Q: What does transition-state theory on PBE0-D3(BJ) on r2SCAN+rVV10 geometries give for one H2 molecule in amorphous SiN:H network in which H makes up 20% of the atoms (Si44N62H26 cell) (remark: not checked against measurements; the glass is a bond-switching model; uncertain by an order of magnitude or more; a real film may be far more permeable)?
A: The log10 of the permeability in mol/(m s Pa) (dilute gas, 25 °C, median over 5 cells) is -28.9, the log10 of the permeability in mol/(m s Pa) (dilute gas, 200 °C, median over 5 cells) is -23.2 and the log10 of the permeability in mol/(m s Pa) (dilute gas, 400 °C, median over 5 cells) is -20.3.

Task: estimate the transition-state theory on PBE0-D3(BJ) on r2SCAN+rVV10 geometries result for one CO2 molecule in amorphous-phase SiO2 (remark: not checked against measurements; a learned potential made the glass; may hold only below about 10^4 Pa; uncertain by an order of magnitude or more; a real film may be far more permeable).
Answer: log10 of the permeability in mol/(m s Pa) (dilute gas, 25 °C, median over 5 cells) -29.4

Q: What does transition-state theory on rev-vdW-DF2 on r2SCAN+rVV10 geometries give for one H2O molecule in organosilicate glass (SiCOH) with one methyl group to each Si (modelled as Si22C22O33H66) (remark: not checked against measurements; the glass is a bond-switching model; may hold only below about 10^4 Pa; uncertain by an order of magnitude or more; a real film may be far more permeable; in some cells a lower path may be missing)?
A: The log10 of the permeability in mol/(m s Pa) (dilute gas, 25 °C, median over 5 cells) is -15.3.

Q: What does transition-state theory on r2SCAN+rVV10 give for one NH3 molecule in hydrogenated amorphous silicon carbonitride (SiCN:H) with 21% H (modelled as Si46N32C26H28) (at one cell's bottleneck, in a ring of 7 Si, 5 C and 2 N atoms, centred 1.05 Å from the nearest atom of the undisturbed glass, closest contact H to H 1.61 Å) (remark: not checked against measurements; the glass is a bond-switching model; for the intact gas, which may also react with the glass; one of the path's saddles is unconfirmed, so the barrier may be too low; a lower path may be missing; uncertain by an order of magnitude or more; a real film may be far more permeable)?
A: The log10 of the permeability in mol/(m s Pa) (that cell's, dilute gas, 200 °C) is -44.1 and the log10 of the permeability in mol/(m s Pa) (that cell's, dilute gas, 400 °C) is -35.7.

Task: estimate the transition-state theory on PBE0-D3(BJ) on r2SCAN+rVV10 geometries result for one triplet O2 molecule in amorphous SiO2 (OH/Si = 1/6, modeled as Si36O75H6) (remark: not checked against measurements; the glass is a bond-switching model; the search can miss sites where the gas takes an electron or reacts; uncertain by an order of magnitude or more; a real film may be far more permeable).
Answer: log10 of the permeability in mol/(m s Pa) (dilute gas, 25 °C, median over 5 cells) -29.5, log10 of the permeability in mol/(m s Pa) (dilute gas, 200 °C, median over 5 cells) -23.9 and log10 of the permeability in mol/(m s Pa) (dilute gas, 400 °C, median over 5 cells) -21.1

Task: estimate the transition-state theory on r2SCAN+rVV10 result for one H2 molecule in phosphosilicate glass (PSG) with P:Si = 1:8 (Si32P4O74 model) (at the bottleneck of one simulation cell, within a ring of 9 Si, 1 P and 10 O, centered 2.29 Å from the nearest atom of the unperturbed glass, shortest contact H···O 2.24 Å) (remark: not checked against measurements; the glass is a bond-switching model; uncertain by an order of magnitude or more; a real film may be far more permeable).
Answer: log10 of the permeability in mol/(m s Pa) (that cell's, dilute gas, 25 °C) -19.2, log10 of the permeability in mol/(m s Pa) (that cell's, dilute gas, 200 °C) -17.0, log10 of the permeability in mol/(m s Pa) (that cell's, dilute gas, 400 °C) -15.8 and log10 of the permeability in mol/(m s Pa) (that cell's, dilute gas, 900 °C) -14.6

Task: estimate the transition-state theory on r2SCAN on r2SCAN+rVV10 geometries result for one NO molecule in a-SiCN:H with 39 at.% H (modeled as Si36N22C28H54) (remark: not checked against measurements; the glass is a bond-switching model; the search can miss sites where the gas takes an electron or reacts; uncertain by an order of magnitude or more; a real film may be far more permeable; in some cells the barrier is only a lower bound for its path, or the top is approximate, as no saddle converged).
Answer: log10 of the permeability in mol/(m s Pa) (dilute gas, 25 °C, median over 5 cells) -22.8, log10 of the permeability in mol/(m s Pa) (dilute gas, 200 °C, median over 5 cells) -20.0 and log10 of the permeability in mol/(m s Pa) (dilute gas, 400 °C, median over 5 cells) -18.5

Q: What does transition-state theory on rev-vdW-DF2 on r2SCAN+rVV10 geometries give for one Ne atom in amorphous Si:H at 10 at.% H concentration (cell composition H12Si108) (remark: not checked against measurements; a learned potential made the glass; uncertain by an order of magnitude or more; a real film may be far more permeable; in some cells the top is approximate, as no saddle converged)?
A: The log10 of the permeability in mol/(m s Pa) (dilute gas, 25 °C, median over 5 cells) is -50.0, the log10 of the permeability in mol/(m s Pa) (dilute gas, 200 °C, median over 5 cells) is -36.8 and the log10 of the permeability in mol/(m s Pa) (dilute gas, 400 °C, median over 5 cells) is -30.1.

Q: What does transition-state theory on PBE0-D3(BJ) on r2SCAN+rVV10 geometries give for one H2O molecule in borophosphosilicate glass (Si28B6P4O75, B:P:Si = 3:2:14) (remark: not checked against measurements; the glass is a bond-switching model; may hold only below about 10^2 Pa; uncertain by an order of magnitude or more; a real film may be far more permeable; in some cells a lower path may be missing)?
A: The log10 of the permeability in mol/(m s Pa) (dilute gas, 25 °C, median over 5 cells) is -19.2.

Q: What does transition-state theory on r2SCAN+rVV10 give for one N2 molecule in a-SiOC (9 at.% C, H-free, Si42C10O64 supercell) (at the bottleneck of one simulation cell, within a ring of 7 Si and 7 O, centered 2.31 Å from the nearest atom of the unperturbed glass, shortest contact N···O 2.52 Å) (remark: not checked against measurements; the glass is a bond-switching model; for the intact gas, which may also react with the glass; uncertain by an order of magnitude or more; a real film may be far more permeable)?
A: The log10 of the permeability in mol/(m s Pa) (that cell's, dilute gas, 25 °C) is -29.7, the log10 of the permeability in mol/(m s Pa) (that cell's, dilute gas, 200 °C) is -24.4, the log10 of the permeability in mol/(m s Pa) (that cell's, dilute gas, 400 °C) is -21.7 and the log10 of the permeability in mol/(m s Pa) (that cell's, dilute gas, 900 °C) is -18.7.

Task: estimate the transition-state theory on r2SCAN on r2SCAN+rVV10 geometries result for one HF molecule in trigonally bonded (sp²) a-BN (remark: not checked against measurements; the glass is a bond-switching model; for the intact gas, which may also react with the glass; may be too low, as a cell with no path isn't counted; uncertain by an order of magnitude or more; a real film may be far more permeable; in some cells the gas reacts beyond the saddle).
Answer: log10 of the permeability in mol/(m s Pa) (dilute gas, 200 °C, median over 2 cells) -29.8 and log10 of the permeability in mol/(m s Pa) (dilute gas, 400 °C, median over 2 cells) -25.3

Q: What does transition-state theory on r2SCAN+rVV10 give for one H2O molecule in organosilicate glass (SiCOH) with CH3/Si = 2/3 (Si27C18O45H54 model) (bottleneck geometry for a single cell: centre to nearest atom of the empty glass 2.19 Å, shortest guest–glass separation H···H 2.23 Å) (remark: not checked against measurements; the glass is a bond-switching model; a lower path may be missing; the top is approximate, as no saddle converged; uncertain by an order of magnitude or more; a real film may be far more permeable)?
A: The log10 of the permeability in mol/(m s Pa) (that cell's, dilute gas, 200 °C) is -11.4 and the log10 of the permeability in mol/(m s Pa) (that cell's, dilute gas, 400 °C) is -11.8.